Simulation summary

FeMgO4Si (Pnma) | r2SCAN+U | NN Si–O separation: 1.63 Å | NN Mg–O separation: 2.05 Å | NN Fe–O separation: 2.13 Å
AgAuHf2 (Pmma) | DFT-r2SCAN | Hf 5d projected DOS at the Fermi level (states/eV per Hf atom): 0.57 | Ag 4d projected DOS at the Fermi level (states/eV per Ag atom): 0.028 | Au 5d projected DOS at the Fermi level (states/eV per Au atom): 0.039